Calculated properties

1. Zr2Ir5Sn (space group Pbam): r2SCAN meta-GGA avg. Im ε_inter for λ from 800 to 2500 nm 27